Computed values

Task: estimate the r2SCAN ΔSCF on r2SCAN+rVV10 geometries result for an F atom (bonded to Ta, and to Hf of the surface; F-Ta 2.11 Å, F-surface Hf 2.18 Å) of intact adsorbed TaF5 on amorphous HfO2 with a surface OH density of 6.7 nm⁻² (coverage 0.84 × 10¹⁴ cm⁻²) (remark: not checked against measurements; one small patch, and a learned potential made the glass).
Answer: F 1s binding energy shift with respect to the mean F bonded to Ta in the free TaF5 molecule (5 atoms) -3.33 eV, initial-state contribution to the F 1s XPS shift relative to F bonded to Ta in the isolated TaF5 molecule, averaged over 5 such atoms -1.99 eV and screening-induced part of the F 1s core-level shift relative to the average of 5 F atoms bonded to Ta in free TaF5 molecules -1.34 eV

Q: What does r2SCAN ΔSCF on r2SCAN+rVV10 geometries give for an F atom (bonded to B, and to Zr of the surface; accepting an H bond from O; one of 2 alike) of intact adsorbed BF3 on hydroxylated (-111) face of monoclinic-phase ZrO2 bearing 4.5 bridging OH groups per square nanometer (coverage 0.75 × 10¹⁴ cm⁻²) (remark: not checked against measurements; a bond of the surface opens)?
A: The chemical shift ΔEb of the fluorine 1s binding energy relative to fluorine bonded to boron in BF3 vapour is -3.68 eV, the initial-state contribution to the F 1s core-level shift relative to F bonded to B in gas-phase BF3 is -1.28 eV and the F 1s BE shift due to final-state effects, referenced to F bound to B in BF3 vapor is -2.40 eV.